Task: estimate the r²SCAN+rVV10 result for Sr₃Ca₅Te₈ (R3̄m).
Answer: u_rms,∥c(Sr, 298 K) 0.106 angstrom, u_rms,⊥c(Sr, 298 K) 0.105 angstrom, u_rms,∥c(Ca, 298 K) 0.111 angstrom, u_rms,⊥c(Ca, 298 K) 0.112 angstrom, u_rms,∥c(Te, 298 K) 0.102 angstrom and u_rms,⊥c(Te, 298 K) 0.102 angstrom

Q: What does r²SCAN+SOC give for Bi₂Te₃ (R3m) (remark: The undoped crystal's own electrons and holes change the coefficient by 10 μV/K or more up to 10¹⁸ per cm³ at 300 K, up to 10²⁰ at 600 K and up to 10²⁰ at 900 K, and the second set's often at heavier doping and lower temperature too. Those values, of which some even have their sign reversed, hang on the gap, and on giving electrons and holes the same relaxation time. r2SCAN usually makes a gap too narrow. HSE06 gives these bands a gap of 0.25 eV)?
A: The ratio of electrical conductivity to relaxation time at 300 K without doping is 0.053 ×10¹⁸ per Ω m s, the ratio of electrical conductivity to relaxation time at 600 K without doping is 1.1 ×10¹⁸ per Ω m s and the ratio of electrical conductivity to relaxation time at 900 K without doping is 3.6 ×10¹⁸ per Ω m s.

Task: estimate the DFT-r2SCAN result for CdCrO₄ (Cmcm) (temp. 300 K).
Answer: size of cubic forces relative to harmonic forces in per cent for classical thermal motion 14, 100 × τ_4ph⁻¹/τ_total⁻¹ for heat-carrying modes 18 and percentage contribution of tunneling to thermal conductivity 6

Task: estimate the DFT-r2SCAN result for SrRuO₃ (C2/m) (temp. 600 K).
Answer: lattice thermal conductivity κL 5.2 W/(m·K), lattice thermal conductivity without isotope scattering 5.2 W/(m·K), lattice thermal conductivity κL for 100 nm grains 4.0 W/(m·K), lattice component of thermal diffusivity 1.7 mm²/s, constant-volume heat capacity 3.01 MJ/(m³ K) and heat-capacity-weighted mean anharmonic linewidth relative to frequency (%) 2.7

Task: estimate the r²SCAN+SOC result for conduction electrons in MgZrPt₂Sb₂ (I4̄2d) (remark: The undoped crystal's own electrons and holes change the coefficient by 10 μV/K or more up to 10¹⁸ per cm³ at 600 K and up to 10¹⁹ at 900 K, and the second set's often at heavier doping and lower temperature too. Those values, of which some even have their sign reversed, hang on the gap, and on giving electrons and holes the same relaxation time. HSE06 gives these bands a gap of 0.46 eV).
Answer: S at carrier concentration 1e+18 cm⁻³ and T = 300 K -232 uV/K, S at carrier concentration 1e+19 cm⁻³ and T = 300 K -97 uV/K, S at carrier concentration 1e+20 cm⁻³ and T = 300 K -50 uV/K and S at carrier concentration 1e+21 cm⁻³ and T = 300 K -59 uV/K

Q: What does r²SCAN+U+SOC give for 2H delafossite AgCoO₂?
A: The undoped Seebeck coefficient at 900 K in the density-of-states scattering model is -923 uV/K.

Task: estimate the r²SCAN+SOC result for conduction electrons in MgNb₂O₆ (P4₂/mnm).
Answer: S at carrier concentration 1e+18 cm⁻³ and T = 600 K -735 uV/K, S at carrier concentration 1e+19 cm⁻³ and T = 600 K -536 uV/K, S at carrier concentration 1e+20 cm⁻³ and T = 600 K -338 uV/K and S at carrier concentration 1e+21 cm⁻³ and T = 600 K -143 uV/K

Q: What does r²SCAN+SOC give for valence-band holes in antiperovskite Sc₃InC (Pm3̄m) (remark: The undoped crystal's own electrons and holes change the coefficient by 10 μV/K or more up to 10²⁰ per cm³ at 300 K, up to 10²⁰ at 600 K and up to 10²¹ at 900 K, and the second set's often at heavier doping and lower temperature too. Those values, of which some even have their sign reversed, hang on the overlap, and on giving electrons and holes the same relaxation time. r2SCAN can close a real gap. HSE06 gives these bands no gap)?
A: The S at carrier concentration 1e+18 cm⁻³ and T = 600 K is -25 uV/K, the S at carrier concentration 1e+19 cm⁻³ and T = 600 K is -23 uV/K, the S at carrier concentration 1e+20 cm⁻³ and T = 600 K is 3 uV/K and the S at carrier concentration 1e+21 cm⁻³ and T = 600 K is 90 uV/K.

Task: estimate the r²SCAN+SOC result for holes in In4Se3 (Pnnm) (remark: The undoped crystal's own electrons and holes change the coefficient by 10 μV/K or more up to 10¹⁸ per cm³ at 600 K and up to 10¹⁹ at 900 K, and the second set's often at heavier doping and lower temperature too. Those values, of which some even have their sign reversed, hang on the gap, and on giving electrons and holes the same relaxation time. r2SCAN usually makes a gap too narrow. HSE06 gives these bands a gap of 0.59 eV).
Answer: S at carrier concentration 1e+18 cm⁻³ and T = 900 K -79 uV/K, S at carrier concentration 1e+19 cm⁻³ and T = 900 K 260 uV/K, S at carrier concentration 1e+20 cm⁻³ and T = 900 K 159 uV/K and S at carrier concentration 1e+21 cm⁻³ and T = 900 K 76 uV/K

Task: estimate the HSE06+SOC result for valence-band holes in Mg₆SiO₈ (Fm3̄m).
Answer: S at carrier concentration 1e+18 cm⁻³ and T = 900 K 886 uV/K, S at carrier concentration 1e+19 cm⁻³ and T = 900 K 688 uV/K, S at carrier concentration 1e+20 cm⁻³ and T = 900 K 490 uV/K and S at carrier concentration 1e+21 cm⁻³ and T = 900 K 290 uV/K

Task: estimate the DFT-r2SCAN result for BaSrZn2O2Se2 (P3m1) (remark: signs depend on the cell's orientation).
Answer: ionic contribution to the electro-optic coefficient r33 -2.06 pm/V, ionic contribution to the electro-optic coefficient r22 0.38 pm/V, ionic contribution to the electro-optic coefficient r13 -0.22 pm/V and ionic contribution to the electro-optic coefficient r51 -0.21 pm/V

Q: What does DFT-r2SCAN give for monoclinic SrBiO₃?
A: The centroid of the Sr-projected phonon DOS is 127 1/cm, the centroid of the Bi-projected phonon DOS is 131 1/cm and the centroid of the O-projected phonon DOS is 323 1/cm.